{"compound": "the gas-phase dissociative ionization e⁻ + BMeCl → BMe⁺ + Cl + 2 e⁻", "method": "ωB97M-V//ωB97X-D3(BJ)", "remark": "not checked against measurements", "0 K thermochemical threshold energy [eV]": 12.78}
{"compound": "gas-phase dissociative electron attachment e⁻ + Ti(OtBu) → Ti⁻ + OtBu", "method": "PBE0-D3(BJ)//ωB97X-D3(BJ)", "remark": "not checked against measurements; a ground state's spin is unsure", "0 K thermochemical threshold energy [eV]": 3.67}
{"compound": "gas-phase dissociative ionization e⁻ + HfCl3(NHtBu) → HfCl2(NHtBu) + Cl⁺ + 2 e⁻", "method": "PBE0-D3(BJ)//ωB97X-D3(BJ)", "remark": "not checked against measurements", "0 K thermochemical threshold energy [eV]": 18.24}
{"compound": "gas-phase dissociative ionization e⁻ + Bi(OMe)2 → Bi(OMe)⁺ + OCH3 + 2 e⁻", "method": "CCSD(T)//ωB97X-D3(BJ)", "remark": "not checked against measurements", "0 K thermochemical threshold energy [eV]": 9.80}
{"compound": "gas-phase ion-pair formation e⁻ + WO2Et2 → W(O)Et2⁺ (rearranged) + O⁻ + e⁻", "method": "B2GP-PLYP-D3(BJ)//ωB97X-D3(BJ)", "remark": "not checked against measurements", "0 K thermochemical threshold energy [eV]": 12.85}
{"compound": "gas-phase dissociative ionization e⁻ + SiH3Me → SiH2Me + H⁺ + 2 e⁻", "method": "CCSD(T)//ωB97X-D3(BJ)", "remark": "not checked against measurements", "0 K thermochemical threshold energy [eV]": 17.54}
{"compound": "dissociative electron attachment to gas-phase CBr₃ yielding Br⁻ and CBr₂", "method": "B2GP-PLYP-D3(BJ)//ωB97X-D3(BJ)", "remark": "not checked against measurements", "0 K thermochemical threshold energy [eV]": -0.87}
{"compound": "gas-phase dissociative electron attachment e⁻ + GaMe2(NMe2) → GaMe2⁻ + NMe2", "method": "r2SCAN-D4//ωB97X-D3(BJ)", "remark": "not checked against measurements", "0 K thermochemical threshold energy [eV]": 2.30}